We ran hybrid DFT (HSE06) on near-interface oxygen vacancy in a-Al2O3/a-InGaZn4O7 (6.4 Å from interface 1 in a-InGaZn4O7, coordinated by 1 Ga, 1 In and 2 Zn) (remark: one site in one model; a metastable level; the glass itself may hold the carrier; not converged with the cell's size; a lower structure may be missing; this method missed its lab check; includes rebonding) and found that its vertical transition level relative to the a-InGaZn4O7 valence band maximum, q = +1 → +2 is 0.74 eV, its relaxation energy after the vertical transition from charge +1 to +2 is 1.68 eV and its ΔQ between the relaxed geometries of charge states +2 and +1 is 14.5 amu^½ Å.

When near-interface oxygen vacancy in a-HfO2/a-InGaZn4O7 (z = 4.0 Å into a-InGaZn4O7 (z = 0 at interface 1), bonding neighbors: 1 In, 3 Zn) is calculated with hybrid DFT (HSE06) (remark: one site in one model; one charge is only metastable; the glass itself may hold the carrier; a nearby site is lower; a lower state of another sort isn't counted; not converged with the cell's size; a lower structure may be missing; this method missed its lab check; includes rebonding), the vertical transition level relative to the a-InGaZn4O7 valence band maximum, q = +1 → +2 is 1.21 eV, the relaxation energy after the vertical transition from charge +1 to +2 is 1.62 eV and the ΔQ between the relaxed geometries of charge states +2 and +1 is 26.8 amu^½ Å.